Calculated properties

Within r2SCAN meta-GGA, Ni replacing Mn in lanthanum manganese oxide [#62] (1 in 8) is found to have a total spin moment m_s of the cell of 29 μ_B and a maximum spin magnetic moment on a single atom of 3.715 μ_B.
Ga replacing Cd in CdPb5S6 [#164] (1 in 4) was studied in DFT (PBEsol) (remark: doubtful: the moment doesn't fit the electron count, so bands are partly filled on this k-mesh), where its total spin moment m_s of the cell equals 0.778 μ_B and its maximum spin magnetic moment on a single atom equals 0.177 μ_B.
Within rev-vdW-DF2, a neutral missing Ge atom in GeSiC2 [#160] (28-atom cell) (remark: doubtful: the moment doesn't fit the electron count, so bands are partly filled on this k-mesh) is found to have a total spin moment m_s of the cell of 1.776 μ_B and a maximum spin magnetic moment on a single atom of 0.174 μ_B.
Within DFT (PBEsol), a neutral missing Zn atom (site 2 of 2) in Zn2CdMg3S6 [#160] (48-atom cell) (remark: doubtful) is found to have a total spin moment m_s of the cell of 0.222 μ_B and a maximum spin magnetic moment on a single atom of 0.048 μ_B.
Within r2SCAN+D3(BJ), neutral interstitial H in Zn5Cd3Se8 [#25] (32-atom cell) is found to have a total spin moment m_s of the cell of 1 μ_B and a maximum spin magnetic moment on a single atom of 0.487 μ_B.
Within r2SCAN+D3(BJ), a neutral missing Ti atom in TiN3Cl3 [#2] (28-atom cell) is found to have a total spin moment m_s of the cell of 2 μ_B and a maximum spin magnetic moment on a single atom of 0.385 μ_B.
Within DFT (PBEsol), a neutral missing In atom in Ga3InN2As2 [#156] (32-atom cell) (remark: doubtful) is found to have a total spin moment m_s of the cell of 0.398 μ_B and a maximum spin magnetic moment on a single atom of 0.083 μ_B.
V6Ni6O19Cl2 [#1] (far pair) was studied in r2SCAN meta-GGA (remark: doubtful), where its total spin moment m_s of the cell equals 12 μ_B and its maximum spin magnetic moment on a single atom equals 1.667 μ_B.